DFT results

At the r2SCAN level, Cr₈Rh (101) in I4/mmm, tetragonal (slab thickness = 5.4 Å) shows a work function Φ of 4.16 eV.

At the PBEsol level, BaPd₂Ga (10-10) in R-3m, rhombohedral (slab thickness = 7.6 Å) shows a work function Φ of 3.28 eV.